{"formula": "oxygen vacancy near the GeO₂/Ge(110) interface", "case": "2-coordinated site (all Ge) in amorphous GeO₂, 2.0 Å away from interface 1", "xc": "HISS", "remark": "one site in one model; shallow levels aren't counted", "stable charge state throughout the Ge band gap [e]": 0.00}